Simulation summary

- rock-salt YSb, on the lattice of USb: r2SCAN-L computed VBM–CBM gap 0.00 eV